DFT results

* α-cristobalite SiO2(101) with 4.9 single silanols per nm², surface O atom (bonded to Si, and to Sb of the adsorbate; 0.3 Å below the adsorbate-free surface's top heavy atom) beside the adsorbed product of the step O-Sb(NMe2)2* + H → O-Sb(NMe2)* + HNMe2 (earlier: Sb(NMe2)3 binds at O-H and loses NMe2 as HNMe2), coverage 0.61 per nm²: r2SCAN ΔSCF on r2SCAN+rVV10 geometries (remark: its lab check passed, but had no case like this; the product may have lower forms) O 1s CLS in the initial-state approximation, relative to the substrate peak -0.43 eV
* bare monoclinic HfO2(001), O atom (bonded to 2 O) of intact adsorbed O3, coverage 0.95 per nm²: r2SCAN ΔSCF on r2SCAN+rVV10 geometries (remark: not checked against measurements; the surface is metastable, as it has a lower form; at best metastable, as a reacted form is lower; a bond of the surface opens) initial-state part of the O 1s shift (relative to O bonded to 2 O in gaseous O3) -3.59 eV